Calculated properties

| compound | space group | case | theory | remark | result |
|---|---|---|---|---|---|
| transition state of the gas-phase reaction Hf(CH3)2Cp2 + Si(OH)2(OSiH3)2 → Hf(OSi(OH)(OSiH3)2)(CH3)2Cp + CpH | - | singlet path; second reactant: a molecular model of a geminal silanol; surface modeled: silica | ωB97X-D3(BJ) | - | imaginary-mode wavenumber (magnitude) 1240 1/cm; Hirshfeld charge of the first reactant fragment 0.08 e |
| molybdenum | Im-3m, cubic | (110)[1-11] shear loading, all other σij = 0 | DFT (PBEsol) | not checked against measurements | engineering shear strain at peak shear stress 19.1 % |
| amorphous Al2O3 | - | reaction Al-O + NH3 → Al-NH2 + H-O of one molecule with one Al-O bond, at one 1.88 Å bond picked for a low transition state, with the attacked Al bonded to 5 O, and the leaving O to 3 Al at angles of 94° and 131° to the bond | r2SCAN+rVV10 | a learned potential made the glass; other bonds change too | zero-point energy correction to the pre-reaction complex energy (relative to the free gas and the empty glass) 0.17 eV |
| gaseous Mg(CF3)Cl | - | name: chloro(trifluoromethyl)magnesium | binary-encounter-Bethe (BEB) theory on Hartree-Fock orbitals with an ωB97M-V threshold | not checked against measurements | total ionization cross section at an incident electron energy of 100 eV 9.46 Å²; total ionization cross section at an incident electron energy of 200 eV 8.05 Å²; total ionization cross section at an incident electron energy of 500 eV 5.03 Å²; total ionization cross section at an incident electron energy of 1000 eV 3.14 Å² |